DFT results

crystal & symmetry & method & result \\
\hline
Ba2LaAl2As4 & C2/m & r²SCAN+rVV10 & plasma frequency 2.44 eV; rms electron group velocity at E_F 3.78 ×10⁵ m/s; λ × ρ_0 38.4 ×10⁻¹⁶ Ω m²; lowest free-carrier plasma energy 1.37 eV; largest intraband plasma frequency 3.57 eV; product of bulk resistivity and mean free path (ρ_0λ) along the optimal axis 21.4 ×10⁻¹⁶ Ω m² \\
ordered ZnGa0.5Al4.5 & No. 123 & r²SCAN & plasma frequency 10.77 eV; rms electron group velocity at E_F 14.8 ×10⁵ m/s; λ × ρ_0 6.53 ×10⁻¹⁶ Ω m²; lowest free-carrier plasma energy 10.41 eV; largest intraband plasma frequency 10.95 eV; product of bulk resistivity and mean free path (ρ_0λ) along the optimal axis 6.30 ×10⁻¹⁶ Ω m² \\
Rh6CoCr5 & No. 71 & r²SCAN & plasma frequency 3.43 eV; rms electron group velocity at E_F 2.67 ×10⁵ m/s; λ × ρ_0 12.3 ×10⁻¹⁶ Ω m²; lowest free-carrier plasma energy 3.10 eV; largest intraband plasma frequency 3.91 eV; product of bulk resistivity and mean free path (ρ_0λ) along the optimal axis 9.58 ×10⁻¹⁶ Ω m² \\
SnZnSc4O & No. 63 & r²SCAN & plasma frequency 1.33 eV; rms electron group velocity at E_F 2.10 ×10⁵ m/s; λ × ρ_0 63.0 ×10⁻¹⁶ Ω m²; lowest free-carrier plasma energy 1.27 eV; largest intraband plasma frequency 1.41 eV; product of bulk resistivity and mean free path (ρ_0λ) along the optimal axis 58.0 ×10⁻¹⁶ Ω m² \\
ZrMgAs & No. 129 & r²SCAN & plasma frequency 4.79 eV; rms electron group velocity at E_F 5.99 ×10⁵ m/s; λ × ρ_0 14.3 ×10⁻¹⁶ Ω m²; lowest free-carrier plasma energy 4.08 eV; largest intraband plasma frequency 5.10 eV; product of bulk resistivity and mean free path (ρ_0λ) along the optimal axis 12.3 ×10⁻¹⁶ Ω m² \\
Ni4NaP3 & No. 123 & r²SCAN & plasma frequency 4.65 eV; rms electron group velocity at E_F 4.31 ×10⁵ m/s; λ × ρ_0 10.1 ×10⁻¹⁶ Ω m²; lowest free-carrier plasma energy 3.32 eV; largest intraband plasma frequency 5.19 eV; product of bulk resistivity and mean free path (ρ_0λ) along the optimal axis 8.23 ×10⁻¹⁶ Ω m² \\
PtRh2Fe & No. 123 & r²SCAN & plasma frequency 5.97 eV; rms electron group velocity at E_F 5.74 ×10⁵ m/s; λ × ρ_0 8.75 ×10⁻¹⁶ Ω m²; lowest free-carrier plasma energy 5.95 eV; largest intraband plasma frequency 6.01 eV; product of bulk resistivity and mean free path (ρ_0λ) along the optimal axis 8.69 ×10⁻¹⁶ Ω m² \\
SnGaAu & No. 216 & r²SCAN & plasma frequency 7.05 eV; rms electron group velocity at E_F 11.8 ×10⁵ m/s; λ × ρ_0 12.0 ×10⁻¹⁶ Ω m² \\
Cu2Ge & No. 189 & r²SCAN & plasma frequency 5.90 eV; rms electron group velocity at E_F 8.03 ×10⁵ m/s; λ × ρ_0 12.1 ×10⁻¹⁶ Ω m²; lowest free-carrier plasma energy 5.62 eV; largest intraband plasma frequency 6.44 eV; product of bulk resistivity and mean free path (ρ_0λ) along the optimal axis 10.3 ×10⁻¹⁶ Ω m² \\
filled skutterudite Pt4LaGe12 & - & r²SCAN & plasma frequency 3.57 eV; rms electron group velocity at E_F 3.80 ×10⁵ m/s; λ × ρ_0 17.3 ×10⁻¹⁶ Ω m² \\
Ca3ScZr2As6 & C2/m & r²SCAN & plasma frequency 2.71 eV; rms electron group velocity at E_F 5.49 ×10⁵ m/s; λ × ρ_0 38.7 ×10⁻¹⁶ Ω m²; lowest free-carrier plasma energy 2.11 eV; largest intraband plasma frequency 2.97 eV; product of bulk resistivity and mean free path (ρ_0λ) along the optimal axis 31.9 ×10⁻¹⁶ Ω m² \\
Zr6OS & No. 148 & r²SCAN & plasma frequency 2.19 eV; rms electron group velocity at E_F 2.89 ×10⁵ m/s; λ × ρ_0 31.2 ×10⁻¹⁶ Ω m²; lowest free-carrier plasma energy 2.10 eV; largest intraband plasma frequency 2.36 eV; product of bulk resistivity and mean free path (ρ_0λ) along the optimal axis 24.8 ×10⁻¹⁶ Ω m² \\